First-principles data

formula, space group, case, functional, remark, result
O-site N dopant in amorphous InGaZnO (In/Ga/Zn = 2/3/1), -, "at an O site originally bonded to Ga at 1.98 Å, In at 2.14 Å, In at 2.20 Å, In at 2.28 Å", HSE06 (relaxed in HSE06), "a learned potential made the glass; not checked against measurements, and a related check on crystals missed; the RPA puts such levels lower in energy; one site in one model", (1−/1+) transition level below the conduction band 0.56 eV
Cl_O in amorphous Ga-Zn oxide (Ga:Zn = 2:1), -, mean over sites, HSE, "a learned potential made the glass; not checked against measurements; some of its traps are shallow in r2SCAN, and may ionise in a larger cell", (1−/1+) transition level below the conduction band -0.13 eV
vacant O site in low-density amorphous InGaZnO4 (mass density 4.75 g/cm³), -, mean over 5 sites with 1 In + 1 Ga + 1 Zn around the O site, HSE, a learned potential made the glass; not checked against measurements; the RPA puts such levels lower in energy, "(0/2+) transition level below the conduction band 0.28 eV; position of the +2/0 charge-state transition below the conduction band bottom, once each charge state has taken any downhill hop 0.24 eV; +2/0 transition level below the conduction band, with both charges kept at one site 0.45 eV"
O interstitial in amorphous Ga-Zn-O (Ga:Zn = 5:1), -, "at a site where it rests at charge 0 as a peroxide ion, with O bonded to Ga at 1.89 Å, and O bonded to Ga at 1.93 Å, Ga at 1.96 Å", r²SCAN, "a learned potential made the glass; not checked against measurements, and a related check on crystals missed; the RPA puts such levels lower in energy; one site in one model", (2−/0) transition level below the conduction band 1.28 eV
O2 as a molecular interstitial in an amorphous oxide with cation composition In:Ga = 1:5, -, "at a site beside a void where it rests at charge 0 as a triplet O2 molecule, with O bonded to no metal, and O bonded to no metal", HSE, "a learned potential made the glass; not checked against measurements, and a related check on crystals missed; one site in one model", (2−/0) transition level below the conduction band 0.93 eV; (1−/0) acceptor level below the conduction band 1.19 eV; (2−/1−) double acceptor level below the conduction band 0.67 eV
O interstitial in amorphous In-Ga-O (In:Ga = 1:1), -, "at a site where it rests at charge 0 as a peroxide ion, with O bonded to Ga at 1.90 Å, In at 2.18 Å, In at 2.53 Å, and O bonded to In at 2.13 Å, In at 2.43 Å", HSE, "a learned potential made the glass; not checked against measurements, and a related check on crystals missed; the RPA puts such levels lower in energy; one site in one model", (2−/0) transition level below the conduction band 1.13 eV
Mg on B's site beside a vacancy of N in free-standing monolayer h-BN, -, -, rev-vdW-DF2, the conduction band edge is a weakly bound state; such values missed their lab check, (0/1+) donor level below the conduction band 4.77 eV; (1−/0) acceptor level below the conduction band 0.77 eV
oxygen interstitial (O_i) in a-In-Ga-Zn-O with In:Ga:Zn = 2:1:2, -, "at a site where it rests at charge 0 as a peroxide ion, with O bonded to Ga at 1.97 Å, In at 2.24 Å, and O bonded to Zn at 1.98 Å, Zn at 2.00 Å, Zn at 2.43 Å", HISS, "a learned potential made the glass; not checked against measurements, and a related check on crystals missed; a single hole may be bound too weakly; one site in one model; a lower form exists; includes a lasting rearrangement of the glass", (2−/1−) double acceptor level below the conduction band 1.77 eV; (2−/1−) double acceptor level above the valence band 1.37 eV
H interstitial in amorphous Sn-Zn-O (Sn:Zn = 1:2), -, 154-atom sample no. 5, r²SCAN, a learned potential made the glass; not checked against measurements; the RPA puts such levels lower in energy, "level depth E_C − ε(+1/-1) with each charge at its own most stable site (charge -1 limited to the hydride form) -0.88 eV; depth of the thermodynamic transition level ε(+1/-1) below the CBM, using the most stable site for each charge -0.29 eV"
2H-MoS2, P63/mmc, Rh on Mo's site, DD-RSH-CAM, less sure for a partly filled d or f shell; a charge may not be stable; a lower state may be missing, (2−/1−) double acceptor level below the conduction band 0.00 eV
interstitial H in amorphous In-Si oxide (In:Si = 14:1), -, 152-atom sample no. 6, HSE, a learned potential made the glass; not checked against measurements; the RPA puts such levels lower in energy; the trap may ionise in a larger cell, "depth of the thermodynamic transition level ε(+1/-1) below the CBM, using the most stable site for each charge -1.06 eV"
F on O's site in amorphous In-Zn oxide (In:Zn = 1:2), -, "at an O site originally bonded to Zn at 1.96 Å, Zn at 2.03 Å, In at 2.06 Å, In at 2.46 Å", r²SCAN, a learned potential made the glass; not checked against measurements; one site in one model; one of its charges may have a lower form; in a larger cell the conduction band may take its electrons, (1−/1+) transition level below the conduction band -1.09 eV
interstitial H in amorphous In-Si-Zn oxide (In:Si:Zn = 3:1:2), -, 145-atom sample no. 6, r²SCAN, a learned potential made the glass; not checked against measurements; the RPA puts such levels lower in energy, "level depth E_C − ε(+1/-1) with each charge at its own most stable site (charge -1 limited to the hydride form) -0.85 eV; depth of the thermodynamic transition level ε(+1/-1) below the CBM, using the most stable site for each charge -0.52 eV"
alpha-quartz GeO2, P3121, F on O's site, HSE, the host's gap may be too narrow; this method missed its lab check, (1−/1+) transition level below the conduction band 1.32 eV
F on O's site in amorphous In-Ga-Zn oxide (In:Ga:Zn = 5:1:6), -, "at an O site originally bonded to Ga at 1.87 Å, Zn at 2.02 Å, Zn at 2.10 Å, Zn at 2.14 Å", HSE06 (relaxed in HSE06), a learned potential made the glass; not checked against measurements; one site in one model; one of its charges may have a lower form; may include the glass's own relaxation; includes a lasting rearrangement of the glass, (1−/1+) transition level below the conduction band -0.79 eV
interstitial O in amorphous In-Ga-Zn oxide (In:Ga:Zn = 1:1:2), -, "at a site where it rests at charge 0 as a peroxide ion, with O bonded to Ga at 1.89 Å, Ga at 1.97 Å, and O bonded to Zn at 2.10 Å, In at 2.14 Å", HSE06 (relaxed in HSE06), "a learned potential made the glass; not checked against measurements, and a related check on crystals missed; one site in one model; includes a lasting rearrangement of the glass; a lower form of another sort isn't counted", (2−/1−) double acceptor level below the conduction band 1.78 eV; (2−/1−) double acceptor level above the valence band 0.85 eV
O interstitial in amorphous In-Zn-O (In:Zn = 1:1), -, "at a site where it rests at charge 0 as a peroxide ion, with O bonded to Zn at 1.99 Å, Zn at 2.16 Å, In at 2.21 Å, and O bonded to Zn at 2.12 Å, Zn at 2.19 Å, In at 2.30 Å", HSE, "a learned potential made the glass; not checked against measurements, and a related check on crystals missed; the RPA puts such levels lower in energy; one site in one model; includes a lasting rearrangement of the glass", (2−/0) transition level below the conduction band 0.67 eV
interstitial H in amorphous SnO2, -, 156-atom sample no. 4, DD-PBE0, a learned potential made the glass; not checked against measurements, "level depth E_C − ε(+1/-1) with each charge at its own most stable site (charge -1 limited to the hydride form) -0.86 eV; depth of the thermodynamic transition level ε(+1/-1) below the CBM, using the most stable site for each charge -0.23 eV"
interstitial H in amorphous In-W oxide (In:W = 14:1), -, 156-atom sample no. 5, HSE06 (relaxed in HSE06), a learned potential made the glass; not checked against measurements; the RPA puts such levels lower in energy, "level depth E_C − ε(+1/-1) with each charge at its own most stable site (charge -1 limited to the hydride form) -1.21 eV; depth of the thermodynamic transition level ε(+1/-1) below the CBM, using the most stable site for each charge -0.80 eV"
interstitial O2 molecule in 3:1:2 amorphous In-Ga-Zn oxide (ratio In:Ga:Zn), -, "at a site beside a void where it rests at charge 0 as a triplet O2 molecule, with O bonded to Zn at 2.27 Å, and O bonded to Zn at 2.13 Å", HSE, "a learned potential made the glass; not checked against measurements, and a related check on crystals missed; one site in one model; includes a lasting rearrangement of the glass", (2−/1−) double acceptor level below the conduction band 0.25 eV
O interstitial in amorphous Ga-Zn-O (Ga:Zn = 1:2), -, "at a site where it rests at charge 0 as a peroxide ion, with O bonded to Zn at 1.97 Å, Zn at 2.04 Å, Zn at 2.20 Å, and O bonded to Zn at 2.01 Å, Ga at 2.20 Å, Zn at 2.50 Å", HSE06 (relaxed in HSE06), "a learned potential made the glass; not checked against measurements, and a related check on crystals missed; the RPA puts such levels lower in energy; one site in one model", (2−/0) transition level below the conduction band 1.11 eV
an interstitial O2 molecule in amorphous Ga-Zn oxide (Ga:Zn = 1:1), -, mean over sites beside voids, HSE06 (relaxed in HSE06), "a learned potential made the glass; not checked against measurements, and a related check on crystals missed", (2−/0) transition level below the conduction band 0.97 eV; (1−/0) acceptor level below the conduction band 1.00 eV; (2−/1−) double acceptor level below the conduction band 0.93 eV
oxygen interstitial (O_i) in a-In-Ga-Zn-O with In:Ga:Zn = 1:2:1, -, "at a site where it rests at charge 0 as a peroxide ion, with O bonded to In at 2.11 Å, In at 2.21 Å, and O bonded to Zn at 2.03 Å, Zn at 2.21 Å, In at 2.25 Å", HSE, "a learned potential made the glass; not checked against measurements, and a related check on crystals missed; the RPA puts such levels lower in energy; one site in one model", (2−/0) transition level below the conduction band 0.77 eV
interstitial O in amorphous In-Ga-Zn oxide (In:Ga:Zn = 4:1:1), -, "at a site where it rests at charge 0 as a peroxide ion, with O bonded to In at 2.15 Å, In at 2.37 Å, and O bonded to In at 2.15 Å, In at 2.28 Å, In at 2.38 Å", HSE, "a learned potential made the glass; not checked against measurements, and a related check on crystals missed; a single hole may be bound too weakly; one site in one model; includes a lasting rearrangement of the glass", (1−/0) acceptor level below the conduction band 0.52 eV; (2−/1−) double acceptor level below the conduction band 1.07 eV; (1−/0) acceptor level above the valence band 1.65 eV; (2−/1−) double acceptor level above the valence band 1.11 eV